Calculated properties

According to DFT (r2SCAN), Ta_Ti (site 2 of 2) in CaTi3Bi4 (Fmmm) (1 in 12) has a substitutional energy of 0.99 eV.
According to DFT (PBEsol), Cd_Zn in HfPdZn4 (P6/mmm) (1 in 24) has a substitutional energy of 0.57 eV.
At the HLE17 level, SmSeO3Cl(010) (Pnma) (3.6 Å film) shows a net spin moment of 0.83 Bohr magnetons per atom.
According to DFT (r2SCAN), L12 USn3(111) (7.9 Å film) (remark: not the ground state; doubtful) has a work function Φ of 3.92 eV.
According to hybrid DFT (HSE06), Al_Cu[0] in Cu2ZnAlTe4 (I-42m) (32-atom cell) has a DOS near E_F (about ±0.4 eV) of 0.261 states/eV per atom.
At the hybrid DFT (HSE06) level, a thin film exposing the (100) face of Co3Si (about 8 Å thick) shows a theoretical bandgap energy of 0.00 eV.
At the hybrid DFT (HSE06) level, ordered In0.5Ga1.5NSb (Cm) (remark: doubtful: it includes the strain energy of another functional's geometry) shows a heat of formation of 0.05 eV/atom.
At the r2SCAN+SOC level, NbCuTe2(010) (P21/m) (7.5 Å film) shows a theoretical bandgap energy of 0.48 eV.